We ran DFT-r2SCAN on hexagonal CaCu4Au (P-6m2, hexagonal) and found that its net magnetic moment is 0.00 μB per atom.

When rhombohedral Nb2Co3Sn2 (R3m, rhombohedral) is calculated with DFT-r2SCAN, the bulk modulus is 174 GPa.

When tetragonal ZnPtO2 (P-4m2, tetragonal) (temperature: 300) is calculated with DFT-r2SCAN, the share of the heat-carrying phonons' scattering that is by four-phonon collisions at 300 K by the Boltzmann equation in r2SCAN is 9.0 % and the free path beyond which half of the heat is carried at 300 K by the Boltzmann equation in r2SCAN is 66.5 nm.

We ran r2SCAN with independent particles and HSE06's gap, where absorption reaches 1 per μm on rhombohedral Lu2O3 (R-3c, rhombohedral) (gap: HSE06, wavelength: 1030, thickness: 500) and found that its photon energy at which absorption reaches 1 per μm is 5.96 eV.

We ran DFT-r2SCAN on cubic NiGaGe (F-43m, cubic) and found that its shear modulus is 43 GPa and its Young's modulus is 116 GPa.

We ran r2SCAN+rVV10 on orthorhombic MgGeN2 (Pna21, orthorhombic) and found that its formation energy is -0.79 eV per atom.

We ran Ziman's formula (on r2SCAN's electron-phonon coupling, with PBEsol's spin-orbit correction) on hexagonal Sc3As2Te (P63/mmc, hexagonal) (spin-orbit: if heavy) and found that its rise of the phonon-limited resistivity with temperature at 300 K in r2SCAN, with any correction for spin-orbit coupling is 0.383 % per K.

We ran DFT-r2SCAN on Tl3InSb2Te2Se4 (P2/m) and found that its shear modulus is 13 GPa and its Young's modulus is 34 GPa.

We ran DFT-r2SCAN on Ni9In7Ga2 (P6/mmm) and found that its formation energy is -0.23 eV per atom.

We ran DFT-r2SCAN on zinc-blende ZnS and found that its density is 4.13 g/cm³, its energy above competing phases is -599 meV/atom and its cohesive energy is 3.19 eV/atom. As measured, it has a density of 4 g/cm³ (sphalerite, specific gravity) and a cohesive energy of 3.17 eV per atom (sphalerite).

We ran TASK on orthorhombic YSbSe3 (Pnma, orthorhombic) and found that its calculated excess of the least direct gap over the band gap in TASK is 0.08 eV.

When BiScTe3 (C2/c) (temperature: 300) is calculated with Boltzmann equation in r2SCAN+D4, the mean lattice thermal conductivity at 300 K by the Boltzmann equation in r2SCAN is 1.06 W/(m K), the lattice thermal conductivity in its worst direction at 300 K by the Boltzmann equation in r2SCAN is 0.59 W/(m K), the ratio of the best direction's lattice thermal conductivity to the worst's at 300 K by the Boltzmann equation in r2SCAN is 2.81, the mean width of the phonons, as a share of their frequency, at 300 K by the Boltzmann equation in r2SCAN is 3.04 % and the share of the lattice thermal conductivity that is tunnelling between modes at 300 K by the Boltzmann equation in r2SCAN is 14.92 %.